Within GFN1-xTB (tight binding), WZ InP is found to have an elastic constant C44 of 20.27 GPa.